With r2SCAN+rVV10, we obtain for the fcc Pb (110)/α-BiTaO4 (010) interface a shortest nearest-neighbour distance across the interface of 2.28 Å and an interface dipole (ID) of 1.06 eV.